Ru2Cu (P4/mmm) by DFT (PBE) -> density of states N(E) averaged over approximately E_F ± 0.2 eV 1.567 states/eV per atom
Sc3Al2GaN6 (Pmm2), with the lattice vectors of Sc3Al2InN6 by DFT (r2SCAN) -> electron effective mass 0.42 m₀
Li2MnC2O6 (P21/c) by PBE+U -> calculated E_CBM − E_VBM over the mesh k-points only (may exceed the true E_g, taken as 0 if below 0.1 eV) 3.83 eV
Li4GeCO6 (C2), at 16 GPa by DFT (r2SCAN) -> longest O bond length in the first coordination shell 1.866 Å, ΔV/V -15.40 %
hafnium orthosilicate (I-4m2), (001) biaxial strain, ε = -1.5% by DFT (LDA) -> lowest zone-centre optic mode frequency (negative when imaginary) 190.1 cm-1, average ε_∞ 3.903, isotropically averaged refractive index n(λ → ∞) 1.976, double refraction (n_e − n_o) 0.048; vs observed: unstrained HfSiO4 (phase not stated): electronic permittivity = 3.8
germanium monophosphide, isolated sheet, biaxially strained in plane by +1.2% by DFT (PBEsol) (remark: doubtful) -> electron effective mass 0.27 m₀
rock-salt lithium bromide by SCAN -> E_f -1.84 eV per atom; vs observed: formation enthalpy = -350.9 kJ/mol (298 K)
rock-salt rubidium hydride, (001) biaxial strain, ε = +0.75% by DFT (r2SCAN) (remark: doubtful: the differences between the cells may be largely numerical noise or rounding) -> electron effective mass 0.48 m₀